First-principles data

r²SCAN+rVV10 predicts that Zr3HfN4 (P4/mmm, tetragonal) (biaxial ε∥ = +2.4%, (001) plane) has a calculated E_gap of 0.00 eV.

PET-OMat-S (machine-learned potential) gives Zn2SSe (P-4m2) (-1.5% biaxial strain in the (110) plane) a strain energy of 2.590 meV atom⁻¹ and a mean in-plane stress (negative in compression) of -1.279 GPa.

GGA-PBE predicts that GeZrTi2O8 (P-4m2, tetragonal) (remark: doubtful: it includes the strain energy of another functional's geometry) has a ΔHf of -2.56 eV atom⁻¹.

GGA-PBE gives S (Pmma) (remark: doubtful) a unit cell dimension c of 4.662 Å.